Task: estimate the r²SCAN+rVV10 result for CsHf8S14Sc17Se28 (C2/m).
Answer: volume 26 Å³ per atom

Q: What does GGA-PBEsol give for S4SiTh(1 0 0) (P2_1/c)?
A: The surface energy is 0.3 J/m².

Q: What does HSE give for IrO12Y7 (R-3)?
A: The computed least direct gap is 4.06 eV, the computed band gap with spin-orbit coupling is 3.80 eV, the density is 5.91 g/cm³ and the energy above competing phases is 3 meV/atom.

Task: estimate the r²SCAN+U result for Fe3NiO8Zn2 (C2/m).
Answer: computed least direct gap 0.68 eV

When CaC2 (I4/mmm) is measured, the formation enthalpy is -14.8 kcal/mol (298 K).
Task: estimate the HSE06+D3 result for CaC2 (P63/mmc).
Answer: formation energy 0.1 eV per atom

Task: estimate the r²SCAN result for PZn2 (P-3m1).
Answer: bulk modulus 65 GPa

Task: estimate the r²SCAN result for B6Nb2Ti (P6/mmm).
Answer: volume 9 Å³ per atom

Task: estimate the r²SCAN result for the (10-10) surface of Sr2Th3Si3C (P63/mcm).
Answer: surface energy 1.0 J/m²